{"formula": "CeMg2Si2", "sg": "P4/mmm", "case": "(001) surface", "xc": "r2SCAN meta-GGA", "surface energy [J/m2]": 1.16}
{"formula": "Ti3PbC", "sg": "Pm-3m, No. 221", "case": "(100) slab", "xc": "r2SCAN+rVV10", "surface energy [J/m2]": 1.72}
{"formula": "orthorhombic RuB2", "case": "(100) slab", "xc": "r2SCAN+rVV10", "surface energy [J/m2]": 2.97}
{"formula": "TiSi31", "sg": "I-43m, No. 217", "case": "(321) slab", "xc": "r2SCAN meta-GGA", "remark": "perhaps lowered by a distortion", "surface energy [J/m2]": 1.50}